[hybrid DFT (HSE06)] Li2S (space group Pnma): calculated widest gap in the density of states around EF = 4.961 eV, calculated energy gap between occupied and unoccupied states = 4.961 eV